{"compound": "intermetallic LiIrNiGa", "space_group": "F-43m, #216", "system": "fixed MgIrNiGa cell", "method": "DFT-PBEsol", "average distance from each atom to its closest neighbor [Å]": 2.592, "mean distance between the lithium site and the 8 closest atoms [Å]": 2.592}
{"compound": "pyrite-type plumbic oxide", "system": "+1% biaxial strain parallel to (001)", "method": "AM05", "computed Eg [eV]": 0.00, "observed": "unstrained PbO2 (β, P42/mnm): optical gap 1.7 eV"}
{"compound": "carbon diselenide", "space_group": "P42/mnm, #136", "system": "at 1 gigapascals", "method": "HSE06+D3", "density [g/cm^3]": 3.226, "average distance from each atom to its closest neighbor [Å]": 1.683, "shortest distance between carbon and a neighbouring atom [Å]": 1.683}
{"compound": "hafnium platinum vanadium sulfide HfPtVS6", "space_group": "P-31c, #163", "method": "PET-OMat-S (machine-learned potential)", "remark": "doubtful: it includes the strain energy of another functional's geometry", "enthalpy of formation [eV per atom]": -0.83}
{"compound": "rammelsbergite (nickel diarsenide)", "system": "+2.25% biaxial strain parallel to (001)", "method": "PET-OMat-S (machine-learned potential)", "strain energy [meV/atom]": 7.492, "mean in-plane stress σ∥ (positive = tensile) [GPa]": 3.061}
{"compound": "SnTi4SiC2", "space_group": "P-6m2, #187", "system": "under uniaxial strain of +1% in the [11-20] direction", "method": "MACE-MPA-0 (machine-learned potential)", "strain energy [meV/atom]": 1.002, "uniaxial stress (tension positive) [GPa]": 2.283}
{"compound": "hafnium iridium silicide Hf2IrSi2", "space_group": "C2/m, #12", "system": "at 8 gigapascals", "method": "DFT (LDA)", "density of states within about 0.2 eV of the Fermi energy [states/eV per atom]": 0.467}
{"compound": "intermetallic ScPt2Cd", "space_group": "P4/mmm, #123", "system": "at 20 gigapascals", "method": "SCAN", "density of states within about 0.2 eV of the Fermi energy [states/eV per atom]": 0.225, "mean Fermi speed [10⁵ m/s]": 9.114}